Calculated properties

Y8Ge3Te4S (space group R-3m) by r2SCAN+rVV10 -> reflectance (450 nm) 33 %, reflectance (550 nm) 33 %, reflectance (633 nm) 37 %, reflectance (650 nm) 37 %
Sc<sub>6</sub>BiP<sub>2</sub>S<sub>3</sub> (space group C2/m) by r²SCAN -> reflectance (450 nm) 34 %, reflectance (550 nm) 33 %, reflectance (633 nm) 32 %, reflectance (650 nm) 31 %
Ca<sub>2</sub>RuGa<sub>6</sub> (space group P-3m1) by r²SCAN -> reflectance (450 nm) 58 %, reflectance (550 nm) 62 %, reflectance (633 nm) 65 %, reflectance (650 nm) 65 %
NbRh<sub>2</sub>Cu (space group P4/mmm) by r²SCAN -> reflectance (450 nm) 66 %, reflectance (550 nm) 65 %, reflectance (633 nm) 62 %, reflectance (650 nm) 62 %